* low-cristobalite SiO2(101) with 4.9 F per nm², etch step (*O)2SiF2 + H(g) → (*O)SiHF2 + *O• (H• breaking the Si-O back bond, from the Si side; once the site has reacted with 1 HF), simulation cell with a 1.63 nm² cross-section parallel to the surface: HSE06-D3(BJ)//r2SCAN+rVV10 with a CCSD(T) cluster correction (remark: this method missed its lab check on barriers; semilocal DFT tends to lower or remove radicals' barriers) activation energy from the adsorbed state 2.91 eV, energy of the transition state relative to the isolated reactants 2.88 eV, Ea,reverse relative to an intermediate 0.97 eV, overall barrier height, max(Ej − Ei) for state j after state i 2.98 eV
* cubic tantalum in #229, uniaxial strain εzz, z ⊥ (100), εxx = εyy = εxy = 0: DFT-r2SCAN (remark: past the first instability in r2SCAN) true axial stress σt under 39% tensile strain 34.4 GPa, true axial stress σt under 42% tensile strain 34.9 GPa, true axial stress σt under 45% tensile strain 35.4 GPa, true axial stress σt under 48% tensile strain 35.7 GPa, true axial stress σt under 51% tensile strain 35.8 GPa, true axial stress σt under 54% tensile strain 35.7 GPa
* wurtzite-structure Al0.67Sc0.33N with 16.7% of its cation sites occupied by Gd, σ = 0, single SQS configuration, Al24Sc16Gd8N48: r2SCAN+rVV10 (remark: this method missed its lab check) electromechanical coupling coefficient k_t² 22.9 %
* loss of one I atom from adsorbed AlHI to the Mo(110) surface, leaving AlH* and I*: harmonic transition-state theory on RPBE//rev-vdW-DF2 (remark: an adsorbate has partly split) log10(kf/s⁻¹) at 200 °C 11.9, log10(kf/s⁻¹) at 300 °C 12.0, log10(kf/s⁻¹) at 400 °C 12.0